Calculated properties

Calculations on the band of the Mo-Cl stretch of Cl bonded to Mo (one mode per cell) at the reacting site after the step O-MoCl4* + AlEt3 → O-MoEtCl3* + AlEt2Cl (earlier: MoCl5 binds at O-H and loses Cl as HCl) on α-cristobalite SiO2(101) with 4.9 single silanols per nm² (1.6 nm² cell) with rev-vdW-DF2 (remark: the product may have lower forms) yield an average bond length for the stretching mode of 2.256 Å.
With rev-vdW-DF2, we obtain for the band of the Ru-C stretch of CH bonded to two C and Ru (mixed with the antisymmetric Ru-C stretch of C bonded to two C and three Ru; one mode per cell) at the reacting site after the step RuCp2 → C10H9Ru* + H* (RuCp2 dissociates at a C-H bond of a ring) on Ru(0001), with a quarter layer of O in hcp hollows (2×2) (lateral cell size 1.0 nm²) (remark: the product may have lower forms) an average bond length for the stretching mode of 2.192 Å.